Simulation summary

Formula  Space group  Method  E_exf per unit area [meV/Å²]  Ionisation energy of a free-standing layer [eV]  net magnetic moment per unit area of a freestanding monolayer [μB per nm²]  Calculated ΔE (lowest direct gap − fundamental gap, free-standing 1L) [eV]  Calculated band gap shift of the free-standing single layer relative to the bulk [eV]
rhombohedral Sb2Te3  R-3m  optB86b-vdW  24.9  5.117  0  0.11  0.74